Computed values

Formula & Method & Remark & Result \\
\hline
In(101) coating on rock salt-structured VC(001) & r2SCAN+rVV10 & - & interface separation energy 1.25 J m⁻²; metal–substrate work of adhesion W$_{a}$ (not exceeding 2σ_metal) 1.03 J m⁻²; equilibrium contact angle 0 degrees; separation between the metal and substrate slabs 2.47 Å \\
cubic Pd$_{16}$S$_{7}$(110) on cubic TbHg(110) & r2SCAN+rVV10 & - & work of separation per unit area 3.38 J m⁻²; shortest distance across the interface 2.62 Å; work function difference (film minus the substrate) 1.23 eV \\
Pb(111) coating on Si-terminated W5Si3-structured W$_{5}$Si$_{3}$(110) & r2SCAN+rVV10 & - & interface separation energy 1.17 J m⁻²; metal–substrate work of adhesion W$_{a}$ (not exceeding 2σ_metal) 0.93 J m⁻²; equilibrium contact angle 0 degrees; separation between the metal and substrate slabs 2.15 Å \\
NiAl(110) on LaScO3(001) (orthorhombic perovskite structure) & r2SCAN+rVV10 & this method failed a lab check: a work of adhesion's change between two substrates & interface separation energy 1.57 J m⁻²; metal–substrate work of adhesion W$_{a}$ (not exceeding 2σ_metal) 1.57 J m⁻²; equilibrium contact angle 102 degrees \\
Fd-3m HfW2(100) on Fm-3m NaCl(100) & r2SCAN+rVV10 & this method failed a lab check: work of separation & work of separation per unit area 0.85 J m⁻² \\
trigonal Te(10$\bar{1}$0) on tetragonal CdSnAs$_{2}$(110) & r2SCAN+rVV10 & - & work of separation per unit area 0.53 J m⁻²; shortest distance across the interface 2.56 Å; interface dipole potential step ΔV -0.32 eV \\
orthorhombic Ru$_{5}$Si$_{3}$(100) on tetragonal ZrSiSe(001) & r2SCAN+rVV10 & - & work of separation per unit area 1.59 J m⁻²; shortest distance across the interface 2.37 Å; work function difference (film minus the substrate) -0.29 eV \\
P63/mmc V2AlC(0001) on Pm-3m ScAl3(111) & r2SCAN+rVV10 & - & work of separation per unit area 4.65 J m⁻²; shortest distance across the interface 2.72 Å; work function difference (film minus the substrate) 0.54 eV \\
orthorhombic Ti$_{9}$Se$_{2}$(010) on layered LiNbO$_{2}$(0001) & r2SCAN+rVV10 & this method failed a lab check: work of separation & work of separation per unit area 0.71 J m⁻² \\
orthorhombic Ca$_{2}$Ge(011) on TiO$_{2}$(101) [I4$_{1}$/amd] & r2SCAN+rVV10 & - & work of separation per unit area 1.86 J m⁻²; shortest distance across the interface 2.17 Å; interface dipole potential step ΔV -3.11 eV \\
Li(110) on PtSi(111) (MnP structure) & r2SCAN+rVV10 & this method failed its lab check & interface separation energy 2.46 J m⁻²; metal–substrate work of adhesion W$_{a}$ (not exceeding 2σ_metal) 1.10 J m⁻²; equilibrium contact angle 0 degrees \\
hexagonal Sc$_{5}$Ge$_{3}$(0001) on hcp Os(0001) & r2SCAN+rVV10 & - & work of separation per unit area 3.84 J m⁻²; shortest distance across the interface 2.49 Å; work function difference (film minus the substrate) -1.22 eV \\
cubic TiN(100) on cubic AlP(110) & r2SCAN+rVV10 & this method failed a lab check: work of separation & work of separation per unit area 0.74 J m⁻² \\
bcc Cr(100) on α-Pt$_{2}$Si(101) & r2SCAN+rVV10 & - & work of separation per unit area 3.13 J m⁻²; shortest distance across the interface 2.44 Å; work function difference (film minus the substrate) -1.23 eV \\
fcc Ni(100) on tetragonal Ir$_{3}$Si(001) & r2SCAN+rVV10 & - & work of separation per unit area 5.49 J m⁻²; shortest distance across the interface 2.49 Å; work function difference (film minus the substrate) -0.13 eV \\
tetragonal TiAlN$_{2}$(001) [rock salt (100)] on cubic SrO(100) & r2SCAN+rVV10 & this method failed a lab check: work of separation & work of separation per unit area 0.91 J m⁻² \\
I41/amd YSi2(001) on Pna21 BiInO3(100) & r2SCAN+rVV10 & this method failed a lab check: work of separation & work of separation per unit area 1.52 J m⁻² \\
chalcopyrite AgAlTe$_{2}$(110) on chalcopyrite CuInTe$_{2}$(110) & r2SCAN+rVV10 & - & work of separation per unit interface area 0.88 J m⁻²; minimum film–substrate interatomic distance 2.60 Å; interfacial dipole shift 0.08 eV \\
trigonal TiSe$_{2}$(0001) on tetragonal HgCdTe$_{2}$(112) [zincblende (110)] & r2SCAN+rVV10 & this method failed a lab check: work of separation & work of separation per unit area 0.21 J m⁻² \\
Cu(111) on Ni2Si(101) (Co2Si structure) & r2SCAN+rVV10 & - & interface separation energy 3.45 J m⁻²; metal–substrate work of adhesion W$_{a}$ (not exceeding 2σ_metal) 3.45 J m⁻²; equilibrium contact angle 30 degrees; separation between the metal and substrate slabs 1.77 Å \\
Cu(111) coating on anti-rutile-structured Ti$_{2}$N(110) & r2SCAN+rVV10 & - & interface separation energy 3.03 J m⁻²; metal–substrate work of adhesion W$_{a}$ (not exceeding 2σ_metal) 3.03 J m⁻²; equilibrium contact angle 51 degrees; separation between the metal and substrate slabs 1.68 Å \\
marcasite-type CuSe$_{2}$(010) on tetragonal Cu$_{2}$ZnGeSe$_{4}$(103) & r2SCAN+rVV10 & this method failed a lab check: work of separation & work of separation per unit area 0.49 J m⁻² \\
monoclinic As$_{2}$Te$_{3}$(001) on orthorhombic Ca$_{2}$Si(001) & r2SCAN+rVV10 & - & work of separation per unit area 1.42 J m⁻²; shortest distance across the interface 2.37 Å; interface dipole potential step ΔV 1.76 eV \\
tetragonal CuGaTe$_{2}$(110) on cubic GaSb(110) & r2SCAN+rVV10 & - & work of separation per unit interface area 1.13 J m⁻²; minimum film–substrate interatomic distance 2.52 Å; interfacial dipole shift 0.07 eV \\